Formula  Space group  Case  Theory  Remark  Result
pristine rutile GeO2(110)  -  etch step *GeCl2 + HCl(g) → *GeCl2-Cl + H (on 1 O) (HCl splitting its H-Cl bond; once the site has reacted with 2 HCl), 1.07 nm² cell  HSE06-D3(BJ)//r2SCAN+rVV10  not checked against measurements; other bonds change too; sensitive to the slab's thickness  E(product) − E(separated reactants) -0.86 eV
an O vacancy in amorphous Ga-Zn oxide (Ga:Zn = 5:1)  -  32 sampled sites that can trap electrons, Fermi level at the conduction band minimum  DFT-r2SCAN  a learned potential made the glass; not checked against measurements  share of sites most stable in charge state +2 28 %
HfO2  #29  point defect Zr_Hf, charge -1, spin 1/2, about C1 symmetry, nucleus: O with 3 Hf at 2.12 to 2.24 Å and 1 Zr at 2.22 Å, 2.22 Å from the atom with the most spin  PBEsol on HSE06 geometries  the electron may be partly the host's own  isotropic part of the ¹⁷O hyperfine tensor -3.34 MHz; ¹⁷O dipolar hyperfine coupling T (A∥ = a_iso + 2T) -4.90 MHz; C_Q(¹⁷O) 1.13 MHz; site spin magnetisation (Voronoi-cell integration) 0.065 electrons
Ti5Si3  #193  H at a vacancy trap on the Si sublattice, H next to 3 Ti  RPBE on rescaled r2SCAN geometries  not checked against measurements  E_b of interstitial H to the vacancy (no ZPE, E_b > 0 for attraction) 0.39 eV; H–vacancy binding energy (relative to interstitial H, positive for attraction, with r2SCAN ZPE correction) 0.33 eV
P on Si's site with added H near the interface of nitrided SiO2 on 4H-SiC(11-20)  -  2.2 Å into the 4H-SiC from interface 1  DFT-r2SCAN  one site in one model; its depth differs with its charge; not checked against measurements  reaction energy ΔE for passivation with H2 molecules as the atom reservoir (ΔE < 0 if exothermic, E_F at midgap in 4H-SiC) 0.70 eV
CH3O adsorbed on Ru(0001) precovered with 1.3 cod per nm²  -  1.59 nm² cell, cod: 1,5-cyclooctadiene  optB88-vdW//rev-vdW-DF2  the same calculation in rev-vdW-DF2 missed its lab check on clean surfaces  formation energy relative to CH4(g), H2O(g) and H2(g) 0.38 eV
gaseous TiCl2(dmp)  -  name: dichloro(3-dimethylaminopropyl)titanium  ωB97M-V//ωB97X-D3(BJ)  not checked against measurements  AIE 6.69 eV
gaseous AlMe2(CH2Ph)  -  name: (benzyl)dimethylaluminium  CCSD(T)//ωB97X-D3(BJ)  -  IP_vert 8.21 eV; AIE 7.65 eV
Si/Ti co-substituted ZrO2 (monoclinic, P21/c) with cation fractions of 3.12% and 3.12%, respectively  -  stress-free, one quasi-random Zr30SiTiO64 cell  DFT-r2SCAN  -  direction-averaged clamped-strain static permittivity 20.5; smallest principal component of the clamped static dielectric tensor 16.8; second-largest principal static permittivity at constant strain 21.1; largest principal static relative permittivity ε^S 23.5
reaction AlH(CH3)2* → Al(CH3)2* + H* on Al-terminated θ-CuAl2(001) precovered with 2.2 hfac per nm²  -  1.83 nm² cell, hfac: hexafluoroacetylacetonate  harmonic transition-state theory on r2SCAN+rVV10//rev-vdW-DF2  the same calculation in rev-vdW-DF2 missed its lab check on clean surfaces' barriers; the layer rearranges into a lower form than its reference; the layer has a lower arrangement that the search missed; counts from the reactant's rearranged layer; the search may have missed a lower arrangement of the layer  log10 of the forward rate constant in s⁻¹ at 200 °C 7.3; log10 of the forward rate constant in s⁻¹ at 300 °C 8.4; log10 of the forward rate constant in s⁻¹ at 400 °C 9.1; base-10 logarithm of the per-site reverse rate constant in s⁻¹ at 300 °C and unit coverages 9.1
α-quartz SiO2  -  (Mg_Si–V_O) defect complex, net spin 0 μB at charge +2 and 1 μB at charge +1, in a metastable form at charge +1  DFT-r2SCAN  it has rearranged away from the named sites; an unsure charge correction; one vibration describes it poorly; from an extrapolated curve; such barriers missed their lab check, and real ones can be far lower  E_b,n (classical, CC diagram, q = +2 before capture) 0.33 eV; Marcus barrier for electron capture in charge state +2 0.49 eV; Marcus-theory energy barrier to hole capture, initial charge +1 0.54 eV
single W adatom on the Cu_0.75Ge_0.25 top layer of Cu(111)  -  -  transition-state theory on r2SCAN+rVV10  not checked against measurements; the adatom is metastable, as it's lower once it enters or rearranges the surface; functionals disagree on its spin; the added element's arrangement is assumed; the prefactor is assumed, and may be tenfold off  adatom-surface atom exchange rate per path at 25 °C 1.7e+10 s⁻¹; adatom-surface atom exchange rate per path at 100 °C 7.1e+10 s⁻¹; adatom-surface atom exchange rate per path at 250 °C 3.8e+11 s⁻¹